Calculated properties

* In-Ga-Zn oxide (amorphous, 2:1:3 metal atomic ratio), Zn atom (bonded to 4 O; 3.82 Å from the defect) at interstitial H (charge -1; as H on metal; nearest metals Zn at 1.7 Å, Zn at 1.7 Å, Zn at 2.6 Å, Zn at 2.7 Å and Zn at 3.0 Å): LAK on r2SCAN geometries (remark: such values missed their lab check; a learned potential made the glass; usually not the lowest form at this charge; includes a lasting rearrangement of the glass) quadrupole coupling C_Q of ⁶⁷Zn -16.8 MHz
* In-Ga-Zn oxide (amorphous, 1:1:4 metal atomic ratio), Zn atom (bonded to 4 O and 1 H; to 4 O without the defect; 2.16 Å from the defect) at interstitial H (charge -1; as H on metal; nearest metals In at 1.8 Å, In at 2.1 Å, Zn at 2.2 Å, Zn at 2.4 Å and Zn at 3.2 Å): HSE06 on r2SCAN geometries (remark: such values missed their lab check; a learned potential made the glass; usually not the lowest form at this charge) quadrupole coupling C_Q of ⁶⁷Zn 24.2 MHz
* amorphous In-Zn mixed oxide with a molar In-to-Zn ratio of 1:3, Zn atom (bonded to 4 O; 3.71 Å from the defect) at an O vacancy holding one H (charge +1; as H on metal; the missing O was bonded to 1 In and 3 Zn; nearest metals Zn at 1.8 Å, In at 2.1 Å, Zn at 2.5 Å, Zn at 2.6 Å and Zn at 2.9 Å): HSE06 on r2SCAN geometries (remark: such values missed their lab check; a learned potential made the glass) quadrupole coupling C_Q of ⁶⁷Zn 18.0 MHz
* In-Ga-Zn oxide (amorphous, 1:3:2 metal atomic ratio), Zn atom (bonded to 4 O at 1.91 to 2.17 Å), defect-free, melt-quenched sample 8: LAK on r2SCAN geometries (remark: such values missed their lab check; a learned potential made the glass) quadrupole coupling C_Q of ⁶⁷Zn -25.3 MHz